orthorhombic intermetallic Fe3Co3Pt2 (space group Pmm2); GGA-PBEsol; formation energy per atom: -0.05 eV per atom
La2Mn2Al2C (space group C2/m), spins alternating (010) planes; GGA-PBEsol; DOS near EF (about ±0.4 eV): 0.956 states/eV per atom; largest local magnetic moment (spin contribution): 1.664 Bohr magnetons; energy referenced to the solution from a ferromagnetic initial guess: 23.60 meV per Mn atom
tetragonal intermetallic InMo (space group P4/nmm); r2SCAN meta-GGA; theoretical density: 9.294 g/cm³; mean nearest-neighbour (NN) spacing: 2.788 angstrom; cell parameter a: 3.290 angstrom; lattice constant c: 6.957 angstrom; In-site bond length averaged over the 8 nearest neighbours: 3.024 angstrom
orthorhombic intermetallic TiAgCoCu (space group Pmmm); GGA-PBEsol; formation energy per atom: 0.04 eV per atom